Calculated properties

When rock salt BaO [Fm-3m, cubic] is calculated with hybrid DFT (HSE06), the N<sub>v</sub>*K* (electrons, HSE06) is 3.6, the minimum eigenvalue of the electron effective mass tensor at the HSE06 level is 0.50 m₀, the HSE06 electron effective mass along the heaviest direction is 0.50 m₀, the assured n-type complexity factor calculated with the HSE06 hybrid functional is 3.6, the assured m*<sub>DOS</sub>,e (HSE06) is 1.16 m₀ and the smallest HSE06 direct gap between the first and second conduction bands near the band edge (up to 5 eV) is 4.12 eV.